DFT-PBEsol gives bismuth at the germanium position (BiGe) in zinc-blende GeSi (sublattice concentration 1/16) a lattice constant a of 5.590 Å, an average nearest-neighbor distance at the 4-coordinate dopant site of 2.655 Å and a relative change in volume per atom of 1.807 %.

DFT-r2SCAN gives Ga3AlAs3Sb (Pm) a lattice constant a of 7.094 Å, a unit-cell edge length b of 4.096 Å and a unit-cell parameter c of 7.098 Å.

DFT-PBE gives GeSi2N4 (Pm) a lattice constant a of 7.789 Å, a unit-cell edge length b of 2.987 Å, a unit-cell parameter c of 7.819 Å, a density ρ of 3.884 g/cc, a ⟨d_NN⟩ of 1.758 Å and a β (conventional cell) of 119.7 deg.

DFT-PBE predicts that ScZnInO4 (Imma) has a lattice constant a of 6.302 Å, a unit-cell edge length b of 6.332 Å and a unit-cell parameter c of 8.952 Å.